Calculated properties

Q: What does HSE06 give for rhombohedral MgHgO2 in R-3m, No. 166 (at 12 GPa)?
A: The volume is 12.2 Å³ per atom.

Q: What does r2SCAN give for tetragonal Co2RuSi2 in I4/mmm, No. 139 (biaxial ε_∥ = +2%, (001) plane)?
A: The volume is 12.3 Å³ per atom.

Q: What does PET-OMat-S (machine-learned potential) give for Ir2Ni in P-3m1?
A: The volume is 13.5 Å³ per atom.

Task: estimate the r2SCAN result for triclinic SnHfSiGeO7 in P1, No. 1 (under uniaxial strain of -1.2% in the [001] direction).
Answer: volume 13.0 Å³ per atom